Calculated properties

| formula | system | method | remark | result |
|---|---|---|---|---|
| HfO2 in the tetragonal P42/nmc structure with Sr replacing 6.25% of the cations, charge-balanced by vacancies on 3.12% of the O sites | in-plane lattice fixed to the polar phase's (111) plane at +2% biaxial strain, most stable orientation of this phase, one Hf30Sr2O62 special quasirandom structure | r2SCAN+rVV10 | not checked against measurements; the tetragonal cell is distorted, and is tetragonal only on average | mean optical dielectric constant 4.60 |
| surface-bound NO layer on (010)-oriented ScSi with scandium–silicon termination (unit cell with c < a < b) | simulation cell of 1.16 nm² in the surface plane | rev-vdW-DF2 | not checked against measurements; at best metastable in rev-vdW-DF2 | ΔE_ads per adsorbate (mean, 0.9 nm^-2, negative = exothermic) -3.46 eV |
| bare monoclinic HfO2(-111) | ordered monolayer of the thiol C2H6S (R-SH → RS* + H*, R = ethyl, H* on a surface anion), 4.58 molecules per nm², 2 per cell | BEEF-vdW on rev-vdW-DF2 geometries | not checked against measurements; protons moved, so the layer isn't quite the equation's product | SAM formation energy per molecule vs the unfunctionalized surface and gas-phase precursor (negative if exothermic) -0.88 eV |
| Be-Zr co-doped wurtzite AlN with 4.17% Be and 4.17% Zr on the cation sites | σ = 0, single SQS configuration, Al44Be2Zr2N48 | LDA | the same calculation in r2SCAN+rVV10 missed its lab check | in-plane optical dielectric constant (perpendicular to c) 4.67; ε∞,∥ 4.92 |
| first-order saddle point on the gas-phase protolysis pathway from WF6 + HI to WF5I + HF | singlet reaction channel | ωB97X-D3(BJ) | - | distance between the W and F atoms of the bond being broken 2.05 angstrom; Mayer bond order (MBO) of the W–F bond being broken 0.63; distance between the H and I atoms of the bond being broken 1.75 angstrom; Mayer bond order (MBO) of the H–I bond being broken 0.68; r(W–I) for the bond being formed 2.99 angstrom; MBO(W···I) for the bond being formed 0.56 |
| gaseous Si(NMe2)⁺ | singlet, cation of: (dimethylamido)silicon | ωB97X-D3(BJ) | - | silicon–nitrogen distance 1.640 angstrom |
| amorphous gallium zinc oxide with an atomic Ga:Zn ratio of 1:2 | O atom (bonded to 2 Ga and 1 Zn; 3.84 Å from the defect) at interstitial H (charge -1; as H on metal; nearest metals Zn at 1.6 Å, Zn at 1.8 Å, Zn at 2.8 Å, Zn at 3.2 Å and Ga at 3.3 Å) | r²SCAN | such values missed their lab check; a learned potential made the glass; usually not the lowest form at this charge; includes a lasting rearrangement of the glass | C_Q(¹⁷O) 6.17 MHz; asymmetry parameter η of the electric field gradient tensor 0.34 |
| H-terminated Si0.5Ge0.5(100)-(2×1) (one H per dimer atom) | Ge2H6 adsorbed, 1.22 nm² periodic slab, gas held at 10 Pa | transition-state theory on ωB97M-V//r2SCAN+rVV10 | not checked against measurements; one random arrangement of the alloy | log₁₀ of the equilibrium fractional surface coverage of the undissociated molecule at 250 °C, reactions excluded -7.7 |